{"compound": "Cs2AgRhCl6", "space_group": "Fm-3m", "system": "same cell size and shape as Rb2AgRhCl6", "method": "HSE06", "average nearest-neighbor distance ⟨dNN⟩ [Å]": 2.633, "average distance from the Cs site to its 12 nearest neighbors [Å]": 3.582}
{"compound": "CH3N3O2Se", "space_group": "P-1", "system": "+1.6% biaxial strain parallel to (010), zero out-of-plane strain", "method": "HSE06+D3", "average nearest-neighbor distance ⟨dNN⟩ [Å]": 1.267, "minimum distance from C to its nearest neighbors [Å]": 1.088, "longest C–X distance (X = first-shell neighbor) [Å]": 1.090}
{"compound": "ordered In0.6Ga0.4As0.4Sb0.6", "space_group": "R3m", "system": "same cell size and shape as In3Al2As2Sb3", "method": "r2SCAN", "average nearest-neighbor distance ⟨dNN⟩ [Å]": 2.660, "average distance from the Ga site to its 4 nearest neighbors [Å]": 2.630}
{"compound": "TaRu", "space_group": "P4/nmm", "method": "r2SCAN", "average nearest-neighbor distance ⟨dNN⟩ [Å]": 2.623, "lattice constant a [Å]": 3.154, "cell length c [Å]": 6.438, "average distance from the Ru site to its 14 nearest neighbors [Å]": 2.939}
{"compound": "Sr3Bi2S6", "space_group": "R-3m", "system": "same cell size and shape as Sr3Bi2Se6", "method": "HSE06+D3", "average nearest-neighbor distance ⟨dNN⟩ [Å]": 2.927, "avg. 1NN shell distance (S site) [Å]": 2.980}
{"compound": "Hf3S2Se2Te2", "space_group": "P3m1", "system": "+5.4% shear deformation between [1-100] and [0001]", "method": "r2SCAN+D3(BJ)", "average nearest-neighbor distance ⟨dNN⟩ [Å]": 2.651, "minimum distance from Hf to its nearest neighbors [Å]": 2.529, "longest Hf–X distance (X = first-shell neighbor) [Å]": 2.871}
{"compound": "Zr4Ta4SiGe3", "space_group": "Pm", "system": "on the lattice of Zr4Mo4SiGe3", "method": "r2SCAN", "average nearest-neighbor distance ⟨dNN⟩ [Å]": 2.637, "average distance from the Ta site to its 6 nearest neighbors [Å]": 2.668}
{"compound": "TaNbMo12", "space_group": "R-3", "system": "+1.5% biaxial strain in the (0001) plane, other dimensions held", "method": "r2SCAN", "average nearest-neighbor distance ⟨dNN⟩ [Å]": 2.746, "minimum distance from Ta to its nearest neighbors [Å]": 2.751, "longest Ta–X distance (X = first-shell neighbor) [Å]": 2.801}
{"compound": "Al3BAs3Sb", "space_group": "Amm2", "system": "uniaxial ε_[001] = -3%, ε⊥ = 0", "method": "HSE06", "average nearest-neighbor distance ⟨dNN⟩ [Å]": 2.279, "minimum distance from Sb to its nearest neighbors [Å]": 2.339, "longest Sb–X distance (X = first-shell neighbor) [Å]": 2.617}
{"compound": "Sc8Cd3Ag", "space_group": "C2/m", "system": "+3.38% shear deformation between [010] and [100]", "method": "r2SCAN", "average nearest-neighbor distance ⟨dNN⟩ [Å]": 3.051, "minimum distance from Sc to its nearest neighbors [Å]": 3.035, "longest Sc–X distance (X = first-shell neighbor) [Å]": 3.362}
{"compound": "HfSn2S2Se4", "space_group": "Cm", "system": "uniaxial ε_[010] = +2.4%, ε⊥ = 0", "method": "HSE06+D3", "average nearest-neighbor distance ⟨dNN⟩ [Å]": 2.629, "minimum distance from Sn to its nearest neighbors [Å]": 2.596, "longest Sn–X distance (X = first-shell neighbor) [Å]": 2.734}
{"compound": "UNi5", "space_group": "F-43m", "system": "+4.5% biaxial strain in the (111) plane, other dimensions held", "method": "r2SCAN", "average nearest-neighbor distance ⟨dNN⟩ [Å]": 2.533, "minimum distance from U to its nearest neighbors [Å]": 2.825, "longest U–X distance (X = first-shell neighbor) [Å]": 3.024}
{"compound": "VSSe", "space_group": "Cm", "system": "on the lattice of MoSSe", "method": "r2SCAN+D3(BJ)", "average nearest-neighbor distance ⟨dNN⟩ [Å]": 2.391, "average distance from the V site to its 6 nearest neighbors [Å]": 2.420}
{"compound": "Sr3Ga3Si2SbO14", "space_group": "P321", "system": "on the lattice of Ba3Ga3Si2SbO14", "method": "r2SCAN", "average nearest-neighbor distance ⟨dNN⟩ [Å]": 1.866, "average distance from the Sr site to its 8 nearest neighbors [Å]": 2.764}
{"compound": "Zr2TaMn3", "space_group": "P4/mmm", "system": "same cell size and shape as Ti2TaMn3", "method": "PBEsol", "average nearest-neighbor distance ⟨dNN⟩ [Å]": 2.557, "average distance from the Zr site to its 14 nearest neighbors [Å]": 2.755}
{"compound": "L12 TiCo3", "space_group": "Pm-3m", "system": "+2.4% uniaxial strain along [111], other dimensions held", "method": "PBEsol", "average nearest-neighbor distance ⟨dNN⟩ [Å]": 2.513, "minimum distance from Ti to its nearest neighbors [Å]": 2.513, "longest Ti–X distance (X = first-shell neighbor) [Å]": 2.553}
{"compound": "ordered In0.5Ga0.25Al0.25P", "space_group": "R3m", "system": "+1.6% biaxial strain parallel to (0001), zero out-of-plane strain", "method": "r2SCAN", "average nearest-neighbor distance ⟨dNN⟩ [Å]": 2.445, "minimum distance from Al to its nearest neighbors [Å]": 2.366, "longest Al–X distance (X = first-shell neighbor) [Å]": 2.460}
{"compound": "HfVF6", "space_group": "Fm-3m", "method": "r2SCAN", "remark": "doubtful: two programs disagree under PBEsol", "average nearest-neighbor distance ⟨dNN⟩ [Å]": 1.999}
{"compound": "LaSc3As4Se4", "space_group": "Pm", "system": "+2.25% biaxial strain parallel to (010), zero out-of-plane strain", "method": "HSE06", "average nearest-neighbor distance ⟨dNN⟩ [Å]": 2.737, "minimum distance from Se to its nearest neighbors [Å]": 2.781, "longest Se–X distance (X = first-shell neighbor) [Å]": 3.468}
{"compound": "Ag2CuIn2", "space_group": "C2/m", "system": "+3% biaxial strain parallel to (010), zero out-of-plane strain", "method": "r2SCAN", "average nearest-neighbor distance ⟨dNN⟩ [Å]": 2.738, "minimum distance from Cu to its nearest neighbors [Å]": 2.723, "longest Cu–X distance (X = first-shell neighbor) [Å]": 2.760}
{"compound": "NiAuPd3Al", "space_group": "P-6m2", "system": "on the lattice of NiAuPd3In", "method": "r2SCAN", "average nearest-neighbor distance ⟨dNN⟩ [Å]": 2.605, "average distance from the Al site to its 11 nearest neighbors [Å]": 2.783}
{"compound": "ZrCu4Cd", "space_group": "F-43m", "system": "same cell size and shape as ZrCu4Zn", "method": "r2SCAN", "average nearest-neighbor distance ⟨dNN⟩ [Å]": 2.569, "average distance from the Cd site to its 16 nearest neighbors [Å]": 2.883}
{"compound": "B19 TiPd", "system": "uniaxial ε_[001] = +1%, ε⊥ = 0", "method": "r2SCAN", "average nearest-neighbor distance ⟨dNN⟩ [Å]": 2.723, "minimum distance from Ti to its nearest neighbors [Å]": 2.723, "longest Ti–X distance (X = first-shell neighbor) [Å]": 3.041}
{"compound": "beta-PbO2", "space_group": "P42/mnm", "system": "+3% biaxial strain in the (001) plane, other dimensions held", "method": "r2SCAN", "average nearest-neighbor distance ⟨dNN⟩ [Å]": 2.200, "minimum distance from Pb to its nearest neighbors [Å]": 2.200, "longest Pb–X distance (X = first-shell neighbor) [Å]": 2.248}